Pt3In7 [Im-3m], structure optimized with r2SCAN
functional: r2SCAN
average Fermi velocity: 9.39 ×10⁵ m/s

ZrAs2 [Pnma], r2SCAN structure, axes b < a < c
functional: HSE06
average Fermi velocity: 5.44 ×10⁵ m/s

ScRhGe [P-62m], structure optimized with r2SCAN
functional: PBEsol
average Fermi velocity: 5.49 ×10⁵ m/s

shandite-type Ni3Sn2S2, structure optimized with r2SCAN
functional: r²SCAN with spin–orbit coupling
average Fermi velocity: 4.45 ×10⁵ m/s

Zr5Sb3Se [P63/mcm], structure optimized with r2SCAN
functional: r2SCAN
average Fermi velocity: 3.75 ×10⁵ m/s

LuPdSn [P-62m], structure optimized with r2SCAN
functional: PBEsol
average Fermi velocity: 5.30 ×10⁵ m/s

KAu3Sn3 [Pmmn], structure optimized with r2SCAN, axes chosen so that c > b > a
functional: r²SCAN with spin–orbit coupling
average Fermi velocity: 6.98 ×10⁵ m/s

LaOs2 [P63/mmc], r2SCAN structure
functional: HSE06
average Fermi velocity: 4.11 ×10⁵ m/s

HfBe5 [P6/mmm], structure optimized with r2SCAN
functional: r2SCAN
average Fermi velocity: 5.49 ×10⁵ m/s

YPd2Ge [Pnma], r2SCAN-relaxed structure, c < b < a
functional: r²SCAN with spin–orbit coupling
average Fermi velocity: 3.57 ×10⁵ m/s

Ca2Os3B5 [C2], r2SCAN-relaxed structure, b < c < a
functional: PBEsol
average Fermi velocity: 3.32 ×10⁵ m/s

TiAs2 [Pnnm], r2SCAN cell and atomic positions, with b > a > c
functional: PBEsol
average Fermi velocity: 3.43 ×10⁵ m/s

LiRhSn4 [I4/mcm], r2SCAN structure
functional: LAK
average Fermi velocity: 7.85 ×10⁵ m/s

TaNiGe [Pnma], r²SCAN geometry, b < a < c setting
functional: LAK
average Fermi velocity: 3.38 ×10⁵ m/s

NaIrO3 [Cmcm], after r2SCAN structural relaxation, unit cell with a < c < b
functional: r2SCAN
average Fermi velocity: 3.07 ×10⁵ m/s

Cu2HfIn [Fm-3m], r2SCAN structure
functional: r2SCAN
average Fermi velocity: 7.99 ×10⁵ m/s

NaHg [Cmcm], r2SCAN structure, axes c < a < b
functional: r2SCAN
average Fermi velocity: 8.82 ×10⁵ m/s

Re3As7 [Im-3m], structure optimized with r2SCAN
functional: LAK
average Fermi velocity: 1.97 ×10⁵ m/s

SrPtGe [P213], structure optimized with r2SCAN
functional: r²SCAN with spin–orbit coupling
average Fermi velocity: 5.95 ×10⁵ m/s

LaNiIn4 [Cmcm], r2SCAN structure, axes a < c < b
functional: LAK
average Fermi velocity: 6.90 ×10⁵ m/s

Hf3Si2 [P4/mbm], structure optimized with r2SCAN
functional: LAK
average Fermi velocity: 4.18 ×10⁵ m/s

LuPtSn [P-62m], r2SCAN structure
functional: PBEsol
average Fermi velocity: 5.28 ×10⁵ m/s

Zr3O [R-3c], structure optimized with r2SCAN
functional: HSE06
average Fermi velocity: 4.19 ×10⁵ m/s

GeNb3S6 [P63/mcm], r2SCAN structure
functional: r²SCAN with spin–orbit coupling
average Fermi velocity: 3.83 ×10⁵ m/s